Calculated properties

Task: estimate the optB88-vdW result for tetragonal As1 Ga2 In1 P2 (I$\bar{4}$m2).
Answer: atomic volume 23.5 A^3/atom